Calculated properties

| formula | system | functional | remark | soft-mode share of the ionic permittivity along c |
|---|---|---|---|---|
| Bi/F co-substituted rutile TiO2 (1 Ti-site Bi and 1 O-site F per 8 f.u.) | most stable ordering identified (Cm), optimized at zero stress, undistorted rutile axes labeled so that a ≤ b | DFT-LDA | the same calculation in r2SCAN+rVV10 missed its lab check; undoped rutile TiO2 comes out much too soft | 0.42 |